Ba10 Ge7 O3 [P6̄m2] by DFT (r2SCAN) => colour CIELAB (L*) 64, colour CIELAB (a*) -5, colour CIELAB (b*) -2, colour CIELAB (C*) 6